First-principles data

Q: What does MS-B86bl give for CrRh5 [No. 123] (uniaxial [100] strain of -1.2%)?
A: The volume per atom is 13.2 Å³/atom.

Task: estimate the PBEsol result for Mn3Ga2Si [No. 65] (cell parameters taken from Mn3Al2Si).
Answer: bulk modulus 169 GPa

Task: estimate the PBEsol result for TaMo2Si3C6 [No. 156].
Answer: ΔHf 0.18 eV per atom

Q: What does HSE03 give for Zr3NbMg2C2 [No. 156] (P3m1 ordering, 17% unlike pairs)?
A: The theoretical band-gap energy is 0.00 eV.

Q: What does r2SCAN give for layered perovskite K2SrTa2O7 (under uniaxial strain of -3% in the [110] direction, other dimensions fixed)?
A: The conduction-band effective mass is 0.45 m0.

Q: What does AM05 give for LaLuSbBi [No. 160]?
A: The theoretical band-gap energy is 0.00 eV.

Task: estimate the PBEsol result for ordered LaIr2Ge0.5Si1.5 [No. 115] ((001) in-plane biaxial strain of -2.4%).
Answer: E_strained − E_unstrained 17.72 meV per atom and mean in-plane stress (negative in compression) -6.711 GPa

Q: What does PBEsol give for MoCo4Pt [No. 216]?
A: The ΔHf is -0.06 eV per atom.

Q: What does PBEsol+DMFT give for Sc2FeAlC [P4/mmm] (at 9 GPa)?
A: The theoretical band-gap energy is 0.00 eV.

Q: What does HSE06+D3 give for C2N4O4Se3 [No. 15]?
A: The conduction-band effective mass is 2.35 m0.

Q: What does MACE-MPA-0 (machine-learned potential) give for SrZn3Ga [I4mm]?
A: The ΔHf is -0.30 eV per atom.

Q: What does HSE06+BSE give for C14H10N4O4 [P-1] (at 0.5 GPa)?
A: The binding energy of the first direct exciton is 2.923 eV.

Q: What does HISS give for Nb8Re [No. 139]?
A: The theoretical band-gap energy is 0.00 eV.

Q: What does HISS give for SrRuTeO6 [No. 149] ((0001) in-plane biaxial strain of -1.5%)?
A: The maximum site-projected spin moment is 1.386 μB.

Task: estimate the r2SCAN result for Zr4Ti2BSb2 [No. 38] ((100) in-plane biaxial strain of -1%).
Answer: electronic density of states near the Fermi level (within about 0.2 eV) 0.310 states/eV per atom, E_strained − E_unstrained 2.765 meV per atom and mean in-plane stress (negative in compression) -2.469 GPa

Task: estimate the LDA result for In3Ga3P2As4 [P3m1] (remark: doubtful: the gap is so narrow that the bands may be crossed or inverted).
Answer: theoretical band-gap energy 0.04 eV

Task: estimate the optB88-vdW result for CrSn2 [No. 180] ((0001) in-plane biaxial strain of -1.5%).
Answer: magnetic moment per atom 0.78 μB/atom

Q: What does PBEsol give for ordered Zn0.2Cd0.8S0.8Se0.2 [No. 1] (uniaxial [010] strain of -1%)?
A: The E_strained − E_unstrained is 0.490 meV per atom and the uniaxial stress (tension positive) is -0.546 GPa.

Q: What does HSE06 give for NpAsS [P4/nmm] (+1.5% biaxial strain in the (001) plane)?
A: The theoretical band-gap energy is 0.00 eV.

Q: What does WC give for Zr3CN2 [P-3m1]?
A: The electronic density of states near the Fermi level (within about 0.4 eV) is 0.295 states/eV per atom.

Task: estimate the PBEsol+DMFT result for Fe7Sn [No. 139].
Answer: max. long-lived d moment (PM state) 2.427 μB and highest instantaneous on-site magnetic moment of the d electrons 2.667 μB

Task: estimate the r2SCAN result for PbHgSe2 [No. 156].
Answer: theoretical band-gap energy 0.72 eV

Q: What does HSE06 give for Ti2Fe2RhNiAl2 [No. 115] (remark: doubtful)?
A: The electronic density of states near the Fermi level (within about 0.2 eV) is 0.349 states/eV per atom.

Task: estimate the PBEsol result for RbNaCuP [No. 11].
Answer: conduction-band effective mass 0.25 m0